Compound & Symmetry & Functional & Lattice parameter along the a axis [Å] & Lattice parameter c [Å] & Crystal density [g cm⁻³] & Mean nearest-neighbour distance [Å] & Shortest I nearest-neighbour distance [Å] & First-shell I bond distance (max.) [Å] \\
\hline
ordered RbO$_{3}$I$_{0.5}$Br$_{0.5}$ & R3m, no. 160 & r2SCAN & 6.318 & 16.03 & 4.259 & 2.006 & 1.809 & 1.809 \\